Q: What does r²SCAN give for Sc3WO7 (space group C2221)?
A: The density ρ is 5.71 g/cm^3, the energy above the lowest-energy combination of other phases is 106 meV/atom and the cohesive energy is 6.89 eV per atom.

Task: estimate the r²SCAN result for Cu3Au-type Cu3Pt.
Answer: density ρ 12.81 g/cm^3, energy above the lowest-energy combination of other phases -21 meV/atom, cohesive energy 4.50 eV per atom and Fermi-level density of states 0.39 per eV per atom

Q: What does r2SCAN+rVV10 give for monoclinic LiSiF5 (space group C2/c)?
A: The density ρ is 2.98 g/cm^3, the energy above the lowest-energy combination of other phases is 32 meV/atom and the cohesive energy is 4.94 eV per atom.

Q: What does r2SCAN+rVV10 give for hexagonal Zn2Ag3Ba (space group P6/mmm)?
A: The density ρ is 7.82 g/cm^3, the energy above the lowest-energy combination of other phases is 34 meV/atom, the cohesive energy is 2.69 eV per atom and the Fermi-level density of states is 0.47 per eV per atom.

Q: What does r2SCAN+rVV10 give for Ba2AlTe4 (space group P21/m)?
A: The density ρ is 5.29 g/cm^3, the energy above the lowest-energy combination of other phases is 17 meV/atom, the cohesive energy is 4.03 eV per atom and the Fermi-level density of states is 0.07 per eV per atom.

Q: What does HSE give for monoclinic TiAl7La24O48 (space group Cm)?
A: The density ρ is 5.79 g/cm^3 and the energy above the lowest-energy combination of other phases is 26 meV/atom.

Task: estimate the r²SCAN result for orthorhombic Ag5Pd6Sb (space group Pmmm).
Answer: density ρ 11.05 g/cm^3, energy above the lowest-energy combination of other phases 9 meV/atom, cohesive energy 3.65 eV per atom and Fermi-level density of states 0.35 per eV per atom

Q: What does r2SCAN+rVV10 give for monoclinic InAgTeSe (space group Cc)?
A: The density ρ is 5.85 g/cm^3, the energy above the lowest-energy combination of other phases is 6 meV/atom and the cohesive energy is 3.14 eV per atom.

Task: estimate the r²SCAN result for Ca4Zr3NbV8O32 (space group I-42m).
Answer: density ρ 4.01 g/cm^3, energy above the lowest-energy combination of other phases 26 meV/atom and cohesive energy 6.33 eV per atom

Q: What does r²SCAN give for triclinic Al31Ba16SbO64 (space group P1)?
A: The density ρ is 4.15 g/cm^3, the energy above the lowest-energy combination of other phases is 10 meV/atom and the cohesive energy is 6.21 eV per atom.

Task: estimate the r2SCAN+U result for HoFeO3 (space group Pnma).
Answer: density ρ 8.01 g/cm^3 and energy above the lowest-energy combination of other phases -16 meV/atom
Experimentally, it has a density of 7.956 g/cm³ (single crystal, X-ray density, X-ray diffraction).

Q: What does GGA-PBEsol give for orthorhombic AuY2Ge (space group Amm2)?
A: The density ρ is 8.08 g/cm^3, the energy above the lowest-energy combination of other phases is 6 meV/atom and the Fermi-level density of states is 0.41 per eV per atom.

Task: estimate the r2SCAN+rVV10 result for CaZrV2O8 (space group C2/c).
Answer: density ρ 3.95 g/cm^3, energy above the lowest-energy combination of other phases -30 meV/atom and cohesive energy 6.52 eV per atom

Task: estimate the r2SCAN+rVV10 result for monoclinic CdHgO2 (space group C2/m).
Answer: density ρ 9.49 g/cm^3, energy above the lowest-energy combination of other phases -14 meV/atom and cohesive energy 2.81 eV per atom

Q: What does r2SCAN+rVV10 give for rock-salt LaSb (space group Fm-3m)?
A: The density ρ is 6.21 g/cm^3, the cohesive energy is 5.03 eV per atom and the Fermi-level density of states is 0.072 per eV per atom.
Experimentally, it has a cohesive energy of 913 kJ/mol, or 4.73 eV per atom (heats of formation).

Task: estimate the r2SCAN+rVV10 result for orthorhombic Nb2TiUO10 (space group Fddd).
Answer: density ρ 5.60 g/cm^3, energy above the lowest-energy combination of other phases 5 meV/atom and cohesive energy 6.90 eV per atom

Q: What does r²SCAN give for monoclinic Al7Zn4Y3 (space group C2/m)?
A: The density ρ is 4.63 g/cm^3, the energy above the lowest-energy combination of other phases is 17 meV/atom, the cohesive energy is 3.55 eV per atom and the Fermi-level density of states is 0.38 per eV per atom.

Task: estimate the r²SCAN result for trigonal Al2Ga4O9 (space group P-3c1).
Answer: density ρ 5.70 g/cm^3, energy above the lowest-energy combination of other phases 20 meV/atom and cohesive energy 5.41 eV per atom

Q: What does r²SCAN give for orthorhombic RhSc3Si3 (space group Pnma)?
A: The density ρ is 4.47 g/cm^3, the energy above the lowest-energy combination of other phases is -13 meV/atom, the cohesive energy is 5.52 eV per atom and the Fermi-level density of states is 0.44 per eV per atom.

Q: What does PBE0 give for tetragonal Au8Ag7NaF32 (space group I422)?
A: The density ρ is 6.57 g/cm^3 and the energy above the lowest-energy combination of other phases is 0 meV/atom.

Q: What does r2SCAN+rVV10 give for tetragonal Bi2SrNa (space group P4/mmm)?
A: The density ρ is 7.11 g/cm^3, the energy above the lowest-energy combination of other phases is 23 meV/atom and the cohesive energy is 2.74 eV per atom.

Task: estimate the r²SCAN result for monoclinic Nb3InO9 (space group P2_1).
Answer: density ρ 5.26 g/cm^3, energy above the lowest-energy combination of other phases 86 meV/atom and cohesive energy 6.26 eV per atom

Q: What does HSE06+D3 give for rhombohedral GeTe7S16 (space group R-3m)?
A: The density ρ is 4.48 g/cm^3 and the energy above the lowest-energy combination of other phases is 150 meV/atom.

Task: estimate the r²SCAN result for wurtz-stannite SnCdLi2S4.
Answer: density ρ 3.40 g/cm^3, energy above the lowest-energy combination of other phases -10 meV/atom and cohesive energy 3.41 eV per atom

Q: What does r2SCAN+rVV10 give for rhombohedral Sb4Te2S (space group R-3m)?
A: The density ρ is 6.01 g/cm^3, the energy above the lowest-energy combination of other phases is 14 meV/atom, the cohesive energy is 2.85 eV per atom and the Fermi-level density of states is 0.01 per eV per atom.

Q: What does B3LYP give for rhombohedral Au31LiS16 (space group R-3m) (no spin)?
A: The density ρ is 8.73 g/cm^3.

Task: estimate the r2SCANh result for cubic Sr16Ge15NbO48 (space group Fm-3m).
Answer: density ρ 6.26 g/cm^3 and energy above the lowest-energy combination of other phases 79 meV/atom

Task: estimate the r²SCAN result for trigonal Bi7GeRu16O48 (space group P-31m).
Answer: density ρ 7.36 g/cm^3, cohesive energy 4.72 eV per atom and Fermi-level density of states 0.201 per eV per atom

Q: What does r2SCAN+D4 give for orthorhombic Te2SO7 (space group Pmn2_1)?
A: The density ρ is 4.61 g/cm^3 and the energy above the lowest-energy combination of other phases is -47 meV/atom.
As measured, it has a density of 4.61 g/cm³ (calculated from X-ray cell).

Task: estimate the r2SCAN+rVV10 result for Hg2In2Te (space group R-3m).
Answer: density ρ 8.98 g/cm^3, energy above the lowest-energy combination of other phases 19 meV/atom, cohesive energy 2.02 eV per atom and Fermi-level density of states 0.29 per eV per atom

Task: estimate the r²SCAN result for tetragonal Ga4HgRh5 (space group P4/mmm).
Answer: density ρ 11.62 g/cm^3, energy above the lowest-energy combination of other phases -10 meV/atom, cohesive energy 4.51 eV per atom and Fermi-level density of states 0.23 per eV per atom

Task: estimate the r²SCAN result for CoNi3Si4 (space group P21/m).
Answer: density ρ 6.11 g/cm^3, energy above the lowest-energy combination of other phases 9 meV/atom, cohesive energy 5.14 eV per atom and Fermi-level density of states 0.26 per eV per atom